DFT results

Calculations on a Mn-on-Al substitution (Mn_Al) in AlN (S = 5/2 center, net charge -1, symmetry ~C3v) with r2SCAN on HSE06 geometries yield a combined contribution of all aluminum atoms to the net spin magnetisation of 0.14 electrons, a combined contribution of all manganese atoms to the net spin magnetisation of 4.44 electrons and a combined contribution of all nitrogen atoms to the net spin magnetisation of 0.42 electrons.